Computed values

[DFT-HSE06] Ta3Ni (Pm-3n): bulk modulus = 215 GPa
[DFT-PBEsol] CdZn₃S₃Te (Cm): bulk modulus = 61 GPa
[DFT-PBEsol] CoNi₂Ag intermetallic (R-3m): bulk modulus = 186 GPa
[DFT-PBEsol] ScTlSnBr6 (P312): bulk modulus = 16 GPa
[DFT-r2SCAN] calcium hafnium zirconium phosphide Ca₂HfZrP₄ (P2/m): bulk modulus = 87 GPa
[DFT-HSE06] half-Heusler TaIrSn: bulk modulus = 204 GPa
[DFT-PBEsol] BeTi (Pm-3m): bulk modulus = 131 GPa
[DFT-PBEsol] gallium aluminum sulfide GaAlS₃ (Cc): bulk modulus = 34 GPa
[DFT-PBEsol] Mg3Hg3Se5Te (P3m1): bulk modulus = 47 GPa
[PET-MAD-S 1.6 (machine-learned potential)] W₃Rh₅ intermetallic (Amm2): bulk modulus = 257 GPa
[DFT-PBEsol] MgSc₃Mn₂ intermetallic (P4/mmm): bulk modulus = 70 GPa
[PET-OMAD-S (machine-learned potential)] scandium indium nitride ScInN₂ (R-3m): bulk modulus = 178 GPa
[DFT-PBEsol] Y₅Zn intermetallic (P4/mmm): bulk modulus = 46 GPa
[PET-MAD-S 1.6 (machine-learned potential)] Nb2AsP (Cm): bulk modulus = 161 GPa
[DFT-PBEsol] WTiGeSi₃ (P4/mmm): bulk modulus = 177 GPa
[DFT-PBEsol] MgCd2ZnO4 (Amm2): bulk modulus = 117 GPa